First-principles data

[DFT (PBEsol)] MnFe (Pm-3m): average volume per atom = 10.7 Å3/atom
[DFT (PBE)] MgNiO2 (C2/m), neutral H_i defect, 24-atom supercell, referenced to the pure elements (remark: doubtful): formation energy = 1.76 eV
[DFT (PBE)] K2Au2GeSe4, (010) film, about 10 Å thick (on the ordered crystal's own axes), with Te for the outermost Se: E_vac − E_CBM = 3.72 eV
[PBE+SOC] Ru (elemental ruthenium) (Cmcm): density of states within about 0.4 eV of the Fermi energy = 0.860 states/eV per atom
[DFT (PBE)] SnSiGeO6 (P1): crystal density = 3.823 g/cc, average nearest-neighbor distance = 1.715 Å, unit-cell parameter a = 4.997 Å, length of lattice vector b = 5.280 Å, unit-cell parameter c = 5.847 Å, mean Si–neighbor distance (4 nearest neighbors) = 1.642 Å
[DFT (PBEsol)] NbWO4 (Cmmm): unit-cell parameter a = 6.989 Å, length of lattice vector b = 7.041 Å, unit-cell parameter c = 2.763 Å, crystal density = 8.324 g/cc, average nearest-neighbor distance = 1.992 Å, shortest nearest-neighbor distance = 1.954 Å
[DFT (r2SCAN)] NiCuAl3 (P3m1): density of states within about 0.4 eV of the Fermi energy = 0.187 states/eV per atom
[r2SCAN+D3(BJ)] CdS (P63/mmc), (11-20) surface, 7.6 Å film: ionization potential (IP) = 6.51 eV [experimental value: CdS (P63mc): ionisation energy = 7.21 eV]
[DFT (PBE)] BiRuO3 (R3c), Ge substituting for Bi, 1 in 6: substitution energy E_sub = 0.32 eV
[DFT (PBE)] TaGeSi(0001) slab (P3_212), 6.7 Å thick (remark: doubtful: it includes the strain energy of another functional's geometry): E_surf = 2.03 J/m^2
[DFT (PBEsol)] Cs4SnPb3F12 (Im-3m): crystal density = 5.704 g/cc, average nearest-neighbor distance = 2.574 Å, unit-cell parameter a = 9.559 Å, mean Pb–neighbor distance (6 nearest neighbors) = 2.402 Å, mean Sn–neighbor distance (6 nearest neighbors) = 2.351 Å
[HSE06@PBE] Cd2SSe (R3m), neutral Se_S defect, supercell size: 28 atoms: computed largest eigenvalue gap in the neighborhood of the Fermi level = 1.407 eV, computed E_LUMO − E_HOMO = 1.407 eV
[PBEsol+U] CdZnAl4O8 (F-43m): average volume per atom = 10.0 Å3/atom
[DFT (r2SCAN)] Y3InC (Pm-3m), neutral In vacancy, 35-atom cell: mean outward displacement of first-shell atoms from the defect site = 0.070 Å, maximum host-atom displacement = 0.078 Å
[PET-OMat-S+D3(BJ) (machine-learned potential)] SnSi2Ge3(010) slab (Imm2), 18.2 Å slab, dangling bonds saturated with H: surface formation energy with respect to the bulk and H2 molecules = 0.347 J/m^2
[DFT (r2SCAN)] RuNiSi4, (101) thin film, approximately 13 Å thick, {111} in cubic notation, with germanium replacing the outermost silicon: electron work function = 4.62 eV
[DFT (r2SCAN)] BaCuP (P63/mmc): density of states within about 0.4 eV of the Fermi energy = 0.144 states/eV per atom
[DFT (PBE)] FeTi2O4 (Fd-3m) (remark: doubtful: it includes the strain energy of another functional's geometry): E_f = -2.49 eV atom⁻¹
[DFT (LDA)] rammelsbergite (NiAs2) (Pnnm), (100) surface, 4.7 Å film: electron work function = 5.08 eV
[HSE06@PBE] MgTe (magnesium telluride), (10-10) thin film, thickness ~12 Å, Se replacing the outermost Te atoms: computed E_g^dir = 3.205 eV
[DFT (LDA)] Heusler LiPd2Ga (Fm-3m), (110) surface, 10.5 Å film: density of states within about 0.2 eV of the Fermi energy = 0.354 states/eV per atom
[DFT (PBEsol)] HfTi3O8 (C2/m): unit-cell parameter a = 9.270 Å, length of lattice vector b = 6.033 Å, unit-cell parameter c = 4.657 Å, crystal density = 5.739 g/cc, average nearest-neighbor distance = 1.958 Å, β (conventional cell) = 90.42 °
[DFT (r2SCAN)] CdZnSe2 (P3m1): unit-cell parameter a = 4.155 Å, unit-cell parameter c = 6.885 Å
[DFT (PBEsol)] OsRuAs4 (P2/m), neutral V_As defect (next to 1 As, 1 Os and 2 Ru), 24-atom supercell, referenced to the pure elements (remark: doubtful: it includes the strain energy of another functional's geometry): formation energy = 3.77 eV
[DFT (LDA)] SnGe3Se2Te2(010) slab (Cm), 6.2 Å thick (remark: doubtful: it includes the strain energy of another functional's geometry): E_surf = 0.49 J/m^2
[DFT (LDA)] In3PAsSb(100) slab (Imm2), 4.3 Å thick: E_vac − E_CBM = 3.97 eV
[DFT (PBEsol)] InGa2Al2N5 (Cm), neutral In_Al defect (site 2 of 2), 30-atom supercell, referenced to the pure elements (remark: doubtful: it relaxed to a cell whose proportions differ from the given one's by over 8%): formation energy = 2.95 eV
[DFT (PBEsol)] Sc2AlN3(001) slab (Immm), 4.6 Å thick: E_surf = 3.16 J/m^2
[PBE+D3(BJ)] SnSiGe2(11-20) slab (R3m), 8.2 Å slab, dangling bonds saturated with H: E_vac − E_CBM = 3.31 eV
[DFT (PBEsol)] WMoSi4, (100) thin film, film thickness ca. 9 Å, Miller indices {110} referred to the underlying tetragonal lattice: density of states within about 0.2 eV of the Fermi energy = 0.475 states/eV per atom
[DFT (PBE)] InBP2 (R3m), Zn_In defect, on 1 of 7 sublattice sites: unit-cell parameter a = 3.623 Å, unit-cell parameter c = 18.91 Å, average distance from the impurity site to the 4 nearest atoms = 2.321 Å, relative change in mean atomic volume = -3.253 %
[DFT (PBE)] NaLaHfZrO6 (I-4): direction-averaged hole mass m_h (harmonic mean) = 1.250 mₑ